DFT results

r²SCAN with HSE06 band edges predicts that a Zn(Be) center in Be2Se3Zn in Cc, #9 (Wyckoff 4a (0.0, 0.25, 0.5), at the chemical potential limit that most favors the defect) has a formation energy for E_F in the middle of the band gap of 0.11 eV. r²SCAN with HSE06 band edges gives a V(Cd) center in CdN8Na4U3 in R-3m, #166 (Δμ from equilibrium with the host's decomposition products) (remark: further charges may be stable) a formation energy for E_F in the middle of the band gap of 2.01 eV.